Computed values

[r2SCAN] MnCoPtGa (F-43m), (110) surface, 8.4 Å film (remark: doubtful: it includes the strain energy of another functional's geometry): surface energy γ = 1.80 J/m^2
[r2SCAN+rVV10] Ti-Mo-Co compound Ti3MoCo2 (#123), (101) facet, 11.4 Å thick layer: surface energy γ = 2.97 J/m^2
[LDA] Cd3HgS3Se (Cm), (010) surface, 4.2 Å film (remark: doubtful: it includes the strain energy of another functional's geometry): surface energy γ = 0.43 J/m^2
[PET-OMat-S (machine-learned potential)] Ti3VO8 (titanium vanadium oxide) (#71), (010) facet, 9.7 Å thick layer: surface energy γ = 0.68 J/m^2
[optPBE-vdW] Ca-In compound Ca4In3 (#148), (11-20) facet, 14.5 Å thick layer (remark: doubtful: it includes the strain energy of another functional's geometry): surface energy γ = 0.74 J/m^2
[HSEsol+SOC] VNiGe (vanadium nickel germanide) (#11), (010) facet, 6.1 Å thick layer (remark: doubtful: it includes the strain energy of another functional's geometry): surface energy γ = 2.47 J/m^2
[SevenNet-l3i5 (machine-learned potential)] Y3CuO6 (P-1), (110) surface, 11.5 Å film: surface energy γ = 0.97 J/m^2
[HSE06] LiBa2AlS4 (lithium barium aluminum sulfide) (#11), (001) facet, 15.6 Å thick layer: surface energy γ = 0.50 J/m^2